Calculated properties

PBE0-D3(BJ) on r2SCAN+rVV10 geometries predicts that one CO2 molecule in amorphous phase of GeSe2 (at the migration bottleneck of one glass model, centred 1.75 Å from the nearest atom before gas insertion, tightest contact 2.99 Å from guest C to host Se) (remark: not checked against measurements; a learned potential made the glass; counted from a lower form of the glass) has an energy barrier for permeation from the gas phase to the highest saddle point on the most favourable path through the glass of 0.86 eV and a migration barrier from the lowest-energy site to the highest saddle point on the most favorable path through the glass of 1.28 eV.
rev-vdW-DF2 on r2SCAN+rVV10 geometries gives one Ar atom in amorphous phase of CaMgSi2O6 (remark: not checked against measurements; a learned potential made the glass; in some cells a lower path may be missing, or the top is approximate, as no saddle converged) a median permeation activation energy EP (5 cells, maximum along the most favorable pathway through the glass, measured from the free gas) of 2.45 eV and an energy barrier for diffusion along the easiest path through the glass (highest point minus lowest-energy site, median of 5 supercells) of 2.52 eV.
rev-vdW-DF2 on r2SCAN+rVV10 geometries gives one NH3 molecule in amorphous phase of TiSi2O6 (at one cell's bottleneck, in a ring of 3 Ti, 3 Si and 6 O atoms, centred 1.84 Å from the nearest atom of the undisturbed glass, closest contact H to O 2.00 Å) (remark: not checked against measurements; a learned potential made the glass) an energy barrier for permeation from the gas phase to the highest saddle point on the most favourable path through the glass of 0.49 eV and a migration barrier from the lowest-energy site to the highest saddle point on the most favorable path through the glass of 1.47 eV.
r2SCAN+rVV10 gives one Kr atom in amorphous phase of HfAl2O5 (at one cell's bottleneck, in a ring of 1 Al, 4 Hf and 5 O atoms, centred 1.61 Å from the nearest atom of the undisturbed glass, closest contact Kr to Al 2.43 Å) (remark: not checked against measurements; a learned potential made the glass; bonds of the glass change; a lower path may be missing) an energy barrier for permeation from the gas phase to the highest saddle point on the most favourable path through the glass of 7.59 eV, a migration barrier from the lowest-energy site to the highest saddle point on the most favorable path through the glass of 5.86 eV and a ZPVE contribution to the permeation energy barrier of 0.03 eV.
PBE0-D3(BJ) on r2SCAN+rVV10 geometries predicts that one N2 molecule in borosilicate glass with an atomic ratio B:Si = 4:15 (modeled as Si30B8O72) (at one cell's bottleneck, in a ring of 6 Si, 2 B and 8 O atoms, centred 2.04 Å from the nearest atom of the undisturbed glass, closest contact N to O 2.47 Å) (remark: not checked against measurements; the glass is a bond-switching model) has an energy barrier for permeation from the gas phase to the highest saddle point on the most favourable path through the glass of 1.14 eV and a migration barrier from the lowest-energy site to the highest saddle point on the most favorable path through the glass of 1.43 eV.
r2SCAN on r2SCAN+rVV10 geometries predicts that one Kr atom in amorphous phase of La2Si2O7 (remark: not checked against measurements; a learned potential made the glass; in some cells a lower path may be missing, or the top is approximate, as no saddle converged, or what the saddle joins is unconfirmed, or one of the path's saddles is unconfirmed, so the barrier may be too low, or the energy may include a settling of the glass, or the gas only turns or shifts at the saddle) has a median permeation activation energy EP (5 cells, maximum along the most favorable pathway through the glass, measured from the free gas) of 3.73 eV.
r2SCAN on r2SCAN+rVV10 geometries gives one HCl molecule in amorphous phase of GeS2 (at the migration bottleneck of one glass model, centred 2.34 Å from the nearest atom before gas insertion, tightest contact 2.69 Å from guest H to host S) (remark: not checked against measurements; a learned potential made the glass; for the intact gas, which may also react with the glass; the top is approximate, as no saddle converged) an energy barrier for permeation from the gas phase to the highest saddle point on the most favourable path through the glass of 0.69 eV and a migration barrier from the lowest-energy site to the highest saddle point on the most favorable path through the glass of 0.92 eV.
PBE0-D3(BJ) on r2SCAN+rVV10 geometries gives one Kr atom in amorphous phase of Y2Si2O7 (remark: not checked against measurements; a learned potential made the glass; in some cells a lower path may be missing, or counted from a lower form of the glass) a median permeation activation energy EP (5 cells, maximum along the most favorable pathway through the glass, measured from the free gas) of 4.48 eV and an energy barrier for diffusion along the easiest path through the glass (highest point minus lowest-energy site, median of 5 supercells) of 3.32 eV.
r2SCAN on r2SCAN+rVV10 geometries predicts that one NO molecule in amorphous SiO2 of low density (at one cell's bottleneck, centred 3.23 Å from the nearest atom of the undisturbed glass, closest contact N to O 3.22 Å) (remark: not checked against measurements; the glass is a bond-switching model; the search can miss sites where the gas takes an electron or reacts; the top is approximate, as no saddle converged) has an energy barrier for permeation from the gas phase to the highest saddle point on the most favourable path through the glass of -0.07 eV and a migration barrier from the lowest-energy site to the highest saddle point on the most favorable path through the glass of 0.06 eV.
r2SCAN on r2SCAN+rVV10 geometries gives one Ar atom in amorphous InGaZnO4 (at one cell's bottleneck, centred 1.95 Å from the nearest atom of the undisturbed glass, closest contact Ar to O 2.51 Å) (remark: not checked against measurements; a learned potential made the glass; bonds of the glass change; the gas only turns or shifts at the saddle; the barrier is only a lower bound for its path; a lower path may be missing; the top is approximate, as no saddle converged) an energy barrier for permeation from the gas phase to the highest saddle point on the most favourable path through the glass of 4.01 eV and a migration barrier from the lowest-energy site to the highest saddle point on the most favorable path through the glass of 2.36 eV.
r2SCAN+rVV10 predicts that one He atom in amorphous GeO2 (at one cell's bottleneck, in a ring of 7 Ge and 7 O atoms, centred 2.27 Å from the nearest atom of the undisturbed glass, closest contact He to O 2.55 Å) (remark: not checked against measurements; a learned potential made the glass) has an energy barrier for permeation from the gas phase to the highest saddle point on the most favourable path through the glass of 0.12 eV, a migration barrier from the lowest-energy site to the highest saddle point on the most favorable path through the glass of 0.15 eV and a ZPVE contribution to the permeation energy barrier of 0.03 eV.
rev-vdW-DF2 on r2SCAN+rVV10 geometries gives one H2 molecule in amorphous phase of As2Se3 (remark: not checked against measurements; a learned potential made the glass; in some cells a lower path may be missing, or the top is approximate, as no saddle converged) a median permeation activation energy EP (5 cells, maximum along the most favorable pathway through the glass, measured from the free gas) of 0.45 eV and an energy barrier for diffusion along the easiest path through the glass (highest point minus lowest-energy site, median of 5 supercells) of 0.53 eV.
PBE0-D3(BJ) on r2SCAN+rVV10 geometries gives one N2 molecule in amorphous phase of Ga2O3 (at one cell's bottleneck, in a ring of 5 Ga and 5 O atoms, centred 1.68 Å from the nearest atom of the undisturbed glass, closest contact N to O 2.17 Å) (remark: not checked against measurements; a learned potential made the glass; for the intact gas, which may also react with the glass; a lower path may be missing) an energy barrier for permeation from the gas phase to the highest saddle point on the most favourable path through the glass of 4.62 eV and a migration barrier from the lowest-energy site to the highest saddle point on the most favorable path through the glass of 3.73 eV.
r2SCAN+rVV10 predicts that one triplet O2 molecule in amorphous phase of Nb2O5 (at one cell's bottleneck, in a ring of 6 Nb and 6 O atoms, centred 2.33 Å from the nearest atom of the undisturbed glass, closest contact O to O 2.57 Å) (remark: not checked against measurements; a learned potential made the glass; bonds of the glass change; the search can miss sites where the gas takes an electron or reacts) has an energy barrier for permeation from the gas phase to the highest saddle point on the most favourable path through the glass of 0.38 eV, a migration barrier from the lowest-energy site to the highest saddle point on the most favorable path through the glass of 0.78 eV and a ZPVE contribution to the permeation energy barrier of 0.04 eV.
r2SCAN+rVV10 predicts that one Ne atom in amorphous ZrSiO4 (at one cell's bottleneck, in a ring of 2 Zr, 3 Si and 5 O atoms, centred 1.86 Å from the nearest atom of the undisturbed glass, closest contact Ne to O 2.29 Å) (remark: not checked against measurements; a learned potential made the glass) has an energy barrier for permeation from the gas phase to the highest saddle point on the most favourable path through the glass of 1.19 eV, a migration barrier from the lowest-energy site to the highest saddle point on the most favorable path through the glass of 1.28 eV and a ZPVE contribution to the permeation energy barrier of 0.04 eV.
rev-vdW-DF2 on r2SCAN+rVV10 geometries gives one Xe atom in amorphous phase of Si4O5N2 (at one cell's bottleneck, in a ring of 8 Si, 1 N and 7 O atoms, centred 1.84 Å from the nearest atom of the undisturbed glass, closest contact Xe to O 2.61 Å) (remark: not checked against measurements; a learned potential made the glass) an energy barrier for permeation from the gas phase to the highest saddle point on the most favourable path through the glass of 4.85 eV and a migration barrier from the lowest-energy site to the highest saddle point on the most favorable path through the glass of 4.47 eV.